DFT results

formula	theory	remark	Hirshfeld charge on Y in the product [e]	Hirshfeld charge on Si in the product [e]
YCl3 + SiCl2 → Y(SiCl3)Cl2 (insertion, gas phase)	ωB97X-D3(BJ)	a species has a lower isomer; the bond is only partly broken in the product	0.68	0.18